{"compound": "TaVO5", "space_group": "Cmcm", "system": "temperature: 300", "method": "GGA-PBEsol", "κ_lat,c (300 K, BTE, PBEsol) [W/m·K]": 3.11}